| Crystal | Case | Theory | Remark | Result |
|---|---|---|---|---|
| bare Si(100), with buckled dimers (p(2×2)) | C atom (in C4H12NSi; bonded to 3 H and C; one of 2 alike) of reacted SiH2(NEt2)2 (split into C4H12NSi (on Si) and C4H10N (on Si)), coverage 0.42 per nm² | PBEsol ΔSCF on r2SCAN+rVV10 geometries | its lab check passed, but had no case like this; other products may be lower | core-level C 1s binding energy (from the vacuum level of the adsorbate-free surface, calibrated to one measured line) 290.12 eV |
| bare Cu(100) | C atom (bonded to H and 2 C, and to Cu of the surface; one of 5 alike) of intact adsorbed aniline, coverage 0.99 per nm² | RPBE ΔSCF on r2SCAN+rVV10 geometries | its lab check passed, but had no case like this | core-level C 1s binding energy (from the Fermi level, calibrated to one measured line) 284.70 eV |
| bare Pt(111) slab | C atom (in C4H10AlO; bonded to H, O and 2 C) of the adsorbed product of the step AlMe2(OiPr) → AlMe(OiPr)* + Me*, 0.94 nm⁻² coverage | r2SCAN ΔSCF on r2SCAN+rVV10 geometries | its lab check passed, but had no case like this; the program warned about the relaxation's electronic state; the product may have lower forms | core-level C 1s binding energy (from the Fermi level, calibrated to one measured line) 285.43 eV |
| bare (1̄11) surface of monoclinic HfO₂ | C atom (bonded to 2 H, O and C; one of 4 alike) of intact adsorbed Si(OEt)4, 0.76 nm⁻² coverage | PBEsol ΔSCF on r2SCAN+rVV10 geometries | its lab check passed, but had no case like this | core-level C 1s binding energy (from the vacuum level of the adsorbate-free surface, calibrated to one measured line) 291.79 eV |
| (0001) face of beta-Si₃N₄ bearing 6.0 NH₂ and 6.0 NH species per square nanometre | C atom (in C4H13N2Si; bonded to 3 H and C; one of 3 alike) of the adsorbed product of the step N-SiH2(NHtBu)* + NH2 → N-SiH(NH2)(NHtBu)* + H (earlier: SiH2(NHtBu)2 binds at N-H and loses NHtBu as tBuNH2), 0.67 nm⁻² coverage | r2SCAN ΔSCF on r2SCAN+rVV10 geometries | its lab check passed, but had no case like this; the product may have lower forms | core-level C 1s binding energy (from the vacuum level of the adsorbate-free surface, calibrated to one measured line) 289.10 eV |
| adsorbate-free 4H-SiC(112̄0) surface | surface C atom (bonded to 3 Si, and to Zn of the adsorbate; level with the adsorbate-free surface's top heavy atom; one of 2 alike) beside reacted ZnEt2 (split into C2H5Zn (on C and Si) and C2H5 (on Si)), 0.93 nm⁻² coverage | HSE06 ΔSCF on r2SCAN+rVV10 geometries | its lab check passed, but had no case like this; other products may be lower | core-level C 1s binding energy (from the vacuum level of the adsorbate-free surface, calibrated to one measured line) 287.82 eV; core-level C 1s binding-energy shift (relative to the substrate's own line) -0.07 eV |
| pristine GaAs(110) | C atom (in CH3O; bonded to 3 H and O) of the adsorbed product of the step MeOH → OMe* + H* (MeOH dissociates at a bond to H), 0.74 nm⁻² coverage | HSE06 ΔSCF on r2SCAN+rVV10 geometries | its lab check passed, but had no case like this; the product may have lower forms | core-level C 1s binding energy (from the vacuum level of the adsorbate-free surface, calibrated to one measured line) 290.40 eV |
| bare W(110) slab | C atom (in C12H30MoN4; bonded to 3 H and N; one of 4 alike) of reacted Mo(NtBu)2(NMe2)2 (split into C10H24MoN3 (on W) and C2H6N (on W)), 0.67 nm⁻² coverage | r2SCAN ΔSCF on r2SCAN+rVV10 geometries | its lab check passed, but had no case like this; other products may be lower | core-level C 1s binding energy (from the Fermi level, calibrated to one measured line) 285.16 eV |
| fluorinated ZnO(101̄0) surface of wurtzite, 11.9 F per nm² | C atom (bonded to 3 H and C) of intact adsorbed EtOH, 0.75 nm⁻² coverage | HSE06 ΔSCF on r2SCAN+rVV10 geometries | its lab check passed, but had no case like this; the surface is metastable, as it has a lower form | core-level C 1s binding energy (from the vacuum level of the adsorbate-free surface, calibrated to one measured line) 290.91 eV |
| bare Mo(110) | C atom (bonded to H and 2 C, and to 3 Mo of the surface; one of 2 alike) of intact adsorbed Mo(C6H6)2, coverage 0.89 per nm² | RPBE ΔSCF on r2SCAN+rVV10 geometries | its lab check passed, but had no case like this; partly dissociated, with a bond stretched by over 18% | core-level C 1s binding energy (from the Fermi level, calibrated to one measured line) 284.47 eV |
| bare Ir(111) slab | C atom (in C4H10AlO; bonded to 3 H and Al) of the adsorbed product of the step AlMe2(OiPr) → AlMe(OiPr)* + Me*, 0.98 nm⁻² coverage | PBEsol ΔSCF on r2SCAN+rVV10 geometries | its lab check passed, but had no case like this; the product may have lower forms | core-level C 1s binding energy (from the Fermi level, calibrated to one measured line) 283.15 eV |
| OH/H-terminated Si₀.₅Ge₀.₅(100) (OH on Si and H on Ge of each dimer, alternating sides along the row) | C atom (in C11H24N3Zr; bonded to 3 H and N; one of 6 alike) of reacted ZrCp(NMe2)3 (turned into C11H24N3Zr (with H from the slab, on O)), 0.82 nm⁻² coverage | r2SCAN ΔSCF on r2SCAN+rVV10 geometries | its lab check passed, but had no case like this; one random arrangement of the alloy; other products may be lower | core-level C 1s binding energy (from the vacuum level of the adsorbate-free surface, calibrated to one measured line) 290.14 eV |
| hydroxylated α-Al2O3(0001), with 15.3 bridging OH per nm² | C atom (in a molecule with no bond to the surface; bonded to 3 H and C; one of 3 alike) of intact adsorbed tBuCOOH, coverage 0.73 per nm² | r2SCAN ΔSCF on r2SCAN+rVV10 geometries | - | core-level C 1s binding energy (from the vacuum level of the adsorbate-free surface, calibrated to one measured line) 289.76 eV |
| bare (010)-oriented β-Ga₂O₃ surface | C atom (in C2H5; bonded to 2 H and C, and to Ga of the surface) of reacted AlEt3 (split into C4H10Al (on Ga and O) and C2H5 (on Ga)), 0.73 nm⁻² coverage | r2SCAN ΔSCF on r2SCAN+rVV10 geometries | its lab check passed, but had no case like this; the surface is metastable, as it has a lower form; other products may be lower | core-level C 1s binding energy (from the vacuum level of the adsorbate-free surface, calibrated to one measured line) 289.40 eV |
| clean NiSi(010) surface (indexed in Pnma with b as the shortest axis) | C atom (bonded to 3 H and N; one of 8 alike) of intact adsorbed Zr(NMe2)4, 0.44 nm⁻² coverage | PBEsol ΔSCF on r2SCAN+rVV10 geometries | its lab check passed, but had no case like this; the thin slab distorts; the surface is metastable, as it has a lower form; partly dissociated, with a bond stretched by over 18%; a charge-transfer final state, so the main line may lie higher | core-level C 1s binding energy (from the Fermi level, calibrated to one measured line) 285.92 eV |
| GaN(0001), with NH2 on three in four of the top Ga atoms and NH3 on the rest | C atom (in C2H3O2, which has no bond to the surface; bonded to 3 H and C) of reacted acetic acid (split into C2H3O2 (with no bond to the surface) and H (on N)), coverage 0.95 per nm² | HSE06 ΔSCF on r2SCAN+rVV10 geometries | its lab check passed, but had no case like this; the slab has an unscreened polarization field; the slab's own field lowers the top's lines by roughly 0.2 eV against the substrate's; other products may be lower | core-level C 1s binding energy (from the vacuum level of the adsorbate-free surface, calibrated to one measured line) 288.91 eV |